Simulation summary

| Compound | System | Method | Remark | Segregation energy from its most stable form, off the lattice sites beside an empty Co site, in bulk CoSi2 (negative if bound) [eV] |
|---|---|---|---|---|
| magnesium substituting for cobalt at the coincidence interface between Si-terminated CoSi2(111) and Ta-terminated WC-type TaN(0001) | substituting on the most open Co site, one solute atom per 0.86 nm², matched at 7:12 surface cells, rotated by 10.9°, TaN strained by -2.2% and -2.2% | r2SCAN meta-GGA | not checked against measurements; an idealized interface, with no sites tried inside the TaN | -1.38 |